## Al2AsIn6P7 (P3m1, no. 156)
PET-OMAD-S (machine-learned potential) results
remark: without LO-TO splitting
top optical phonon: 423 cm-1

## Ga2N6Sc3Y (Cm, no. 8)
MACE-MPA-0 (machine-learned potential) results
remark: without LO-TO splitting
top optical phonon: 611 cm-1